{"formula": "2H-BaNiO3", "sg": "P63/mmc", "case": "+2% biaxial strain in the (11-20) plane", "xc": "PET-OMAD-S+D3(BJ) (machine-learned potential)", "strain energy per atom [meV atom⁻¹]": 6.469, "average of the two in-plane principal stresses (tension taken as positive) [GPa]": 4.002}
{"formula": "orthorhombic POI3", "sg": "Pmn21", "case": "uniaxial strain ∥ [001]: +1%", "xc": "PET-MAD-S 1.6+D3(BJ) (machine-learned potential)", "strain energy per atom [meV atom⁻¹]": 0.086, "uniaxial tensile stress (negative in compression) [GPa]": 0.072}
{"formula": "tetragonal NiPt2Co3Pd2", "sg": "I-4m2", "case": "(100) biaxial strain, ε = -0.75%", "xc": "r2SCAN meta-GGA", "remark": "doubtful", "strain energy per atom [meV atom⁻¹]": -7.427}
{"formula": "rhombohedral ordered Sn0.5Ge0.25Si0.25", "sg": "R-3m", "case": "(11-20) biaxial strain, ε = +1.2%", "xc": "PET-OMat-S (machine-learned potential)", "strain energy per atom [meV atom⁻¹]": 2.413, "average of the two in-plane principal stresses (tension taken as positive) [GPa]": 1.118}